Q: What does r²SCAN on r²SCAN+rVV10 geometries give for a surface O atom (bonded to Hf, and to W of the adsorbate; 1.2 Å above the adsorbate-free surface's top heavy atom) beside reacted WCl6 (split into Cl5W (on Hf and O) and Cl (on Hf)) on bare monoclinic HfO2(-111) (coverage 0.76 per nm²) (remark: other products may be lower; less sure, as electrons probably drifted into a level that the hole pulls down)?
A: The atoms-in-molecules (AIM) charge on O with the core vacancy present and its charge counted is -0.64 e.

Task: estimate the r2SCAN result for a Ge vacancy defect adjacent to Sb replacing Ge in tetragonal GeO2 (charge -3, atom: O with 2 Ge at 1.75 to 1.76 Å, 2.0 Å from the defect).
Answer: ground-state Bader charge of O -1.27 e and shift in the QTAIM atomic charge of O from its value in the defect-free crystal 0.02 e

Q: What does r2SCAN give for N replacing O adjacent to Ga replacing In in bixbyite In2O3 (defect charge +1, In site with CN = 6, host d(In–O) = 2.13–2.23 Å)?
A: The atoms-in-molecules (AIM) charge of one oxygen atom 4.5 Å from the defect's center is -1.28 e.

Task: estimate the r²SCAN on r²SCAN+rVV10 geometries result for an O atom (in AlClHO; bonded to H and Al; accepting an H bond from O) of the adsorbed product of the step O-AlCl2* + H2O → O-AlCl(OH)* + HCl (earlier: AlCl3 monomer binds at O-H and loses Cl as HCl) on hydroxylated hexagonal La2O3(0001), with 10.0 OH per nm² (coverage 0.83 per nm²) (remark: one of several forms of this termination; the surface is metastable, as it has a lower form; the product may have lower forms; a little less sure, as it converged slowly).
Answer: atoms-in-molecules (AIM) charge on O with the core vacancy present and its charge counted -0.99 e and gain in QTAIM electron population of the adsorbate due to the core hole (exaggerates the charge transfer) 0.12

Task: estimate the r²SCAN on r²SCAN+rVV10 geometries result for a surface O atom (bonded to H and 2 Ta, and to Zr of the adsorbate; donating an H bond to N; 1.7 Å below the adsorbate-free surface's top heavy atom) beside the adsorbed product of the step O-H* + Zr(NMe2)4 → O-Zr(NMe2)3* + HNMe2 on amorphous Ta2O5 with 4.7 OH groups/nm² (coverage = 0.79/nm2) (remark: one small patch, and a learned potential made the glass; the surface is metastable, as it has a lower form; the product may have lower forms).
Answer: ground-state Bader charge of O -1.32 e and atoms-in-molecules (AIM) charge on O with the core vacancy present and its charge counted -1.06 e

Task: estimate the r²SCAN on r²SCAN+rVV10 geometries result for a surface O atom (bonded to 3 Ru, and to Hf of the adsorbate; 0.1 Å above the adsorbate-free surface's top heavy atom) beside intact adsorbed Hf(NEt2)4 on 0.25 ML O(hcp)/Ru(0001)-(2×2) (coverage = 0.57/nm2).
Answer: ground-state Bader charge of O -1.05 e and atoms-in-molecules (AIM) charge on O with the core vacancy present and its charge counted -0.75 e

Q: What does r²SCAN on r²SCAN+rVV10 geometries give for a surface O atom (bonded to Ga, and to Si of the adsorbate; 1.1 Å above the adsorbate-free surface's top heavy atom) beside reacted SiCl4 (split into Cl2Si (on O) and 2 × Cl (on Ga)) on clean (010) surface of β-Ga2O3 (coverage = 0.73/nm2) (remark: the surface is metastable, as it has a lower form; other products may be lower)?
A: The ground-state Bader charge of O is -1.46 e and the atoms-in-molecules (AIM) charge on O with the core vacancy present and its charge counted is -0.83 e.

Task: estimate the r2SCAN result for Ga on Zr's site next to Ga on Zr's site in monoclinic ZrO2 (space group P21/c) (charge 0).
Answer: atoms-in-molecules (AIM) charge of one oxygen atom 0.7 Å from the defect's center -0.69 e, atoms-in-molecules (AIM) charge of one oxygen atom 1.2 Å from the defect's center -0.76 e, atoms-in-molecules (AIM) charge of one oxygen atom 2.4 Å from the defect's center -1.30 e, atoms-in-molecules (AIM) charge of one oxygen atom 2.5 Å from the defect's center -1.35 e, mean Bader charge per atom for 2 O atoms lying 3.0 Å from the defect center -1.31 e and mean Bader charge per atom for 2 O atoms lying 3.1 Å from the defect center -1.32 e

Task: estimate the r²SCAN on r²SCAN+rVV10 geometries result for a surface O atom (bonded to H and 2 Al, and to W of the adsorbate; donating 2 H bonds to O; 0.2 Å above the adsorbate-free surface's top heavy atom) beside the adsorbed product of the step W(CO)6 → W(CO)5* + CO on hydroxylated α-Al2O3(0001), with 15.3 bridging OH per nm² (coverage 0.73 per nm²) (remark: the product may have lower forms).
Answer: ground-state Bader charge of O -1.47 e and atoms-in-molecules (AIM) charge on O with the core vacancy present and its charge counted -0.93 e

Q: What does r2SCAN give for Hf replacing Y adjacent to Al replacing Y in cubic Y2O3 (space group Ia-3) (charge +1, on the Y site with 6 O at 2.25 to 2.33 Å and the Y site with 6 O at 2.28 Å, atom: O with 1 Hf at 2.05 Å and 2 Y at 2.21 to 2.26 Å, 2.0 Å from the defect)?
A: The ground-state Bader charge of O is -1.40 e and the shift in the QTAIM atomic charge of O from its value in the defect-free crystal is 0.07 e.

Task: estimate the r²SCAN on r²SCAN+rVV10 geometries result for an O atom (bonded to O, and to As of the surface) of intact adsorbed O2 on clean GaAs(110) surface (coverage = 0.74/nm2) (remark: a bond of the surface opens; less sure, as electrons probably drifted into a level that the hole pulls down).
Answer: atoms-in-molecules (AIM) charge on O with the core vacancy present and its charge counted -0.40 e and gain in QTAIM electron population of the adsorbate due to the core hole (exaggerates the charge transfer) 0.69

Task: estimate the r²SCAN on r²SCAN+rVV10 geometries result for an O atom (in C4H13N2O3Si; bonded to O and Si) of the adsorbed product of the step O-SiH(NMe2)2* + O3 → O-Si(NMe2)2(OOOH)* (earlier: SiH(NMe2)3 binds at O-H and loses NMe2 as HNMe2) on OH-terminated α-cristobalite SiO2(101) bearing 4.9 single Si–OH groups per square nanometer (coverage = 0.61/nm2) (remark: the product may have lower forms; less sure, as electrons probably drifted into a level that the hole pulls down).
Answer: atoms-in-molecules (AIM) charge on O with the core vacancy present and its charge counted -0.48 e and gain in QTAIM electron population of the adsorbate due to the core hole (exaggerates the charge transfer) 0.11

Q: What does r2SCAN give for Sc replacing Mg adjacent to B replacing Mg in magnesium oxide MgO (charge state +2)?
A: The mean Bader charge per atom for 2 O atoms lying 3.7 Å from the defect center is -1.61 e, the atoms-in-molecules (AIM) charge of one magnesium atom 4.2 Å from the defect's center is 1.66 e and the atoms-in-molecules (AIM) charge of one oxygen atom 4.4 Å from the defect's center is -1.66 e.

Q: What does r²SCAN on r²SCAN+rVV10 geometries give for a surface O atom (bonded to Ga and In, and to Zn of the adsorbate; 0.4 Å below the adsorbate-free surface's top heavy atom; one of 2 alike) beside the adsorbed product of the step O-H* + O-ZnEt* → (O)2Zn* + C2H6 (earlier: ZnEt2 binds at O-H and loses Et as C2H6) on amorphous InGaZnO4 with 6.9 OH groups/nm² (coverage = 0.86/nm2) (remark: one small patch, and a learned potential made the glass; the surface is metastable, as it has a lower form; the product may have lower forms)?
A: The ground-state Bader charge of O is -1.21 e, the atoms-in-molecules (AIM) charge on O with the core vacancy present and its charge counted is -0.75 e and the difference between the highest and lowest initial-state O 1s shifts of like atoms is 0.33 eV.

Q: What does r²SCAN on r²SCAN+rVV10 geometries give for an O atom (in CHO2; bonded to C; accepting 2 H bonds from O) of reacted HCOOH (split into CHO2 (on Zn) and H (on O)) on hydroxylated wurtzite ZnO(10-10) (OH_t 3.0 nm⁻², OH_br 3.0 nm⁻², H2O 3.0 nm⁻²) (coverage = 0.75/nm2) (remark: other products may be lower)?
A: The ground-state Bader charge of O is -1.26 e, the atoms-in-molecules (AIM) charge on O with the core vacancy present and its charge counted is -0.72 e and the gain in QTAIM electron population of the adsorbate due to the core hole (exaggerates the charge transfer) is 0.22.

Q: What does r2SCAN give for Ni on Ti's site in tetragonal SrTiO3 (space group I4/mcm) (charge 0, atom: O with 1 Ni at 1.91 Å, 1 Ti at 1.97 Å and 4 Sr at 2.67 to 2.77 Å, 1.9 Å from the defect)?
A: The ground-state Bader charge of O is -1.20 e and the shift in the QTAIM atomic charge of O from its value in the defect-free crystal is 0.11 e.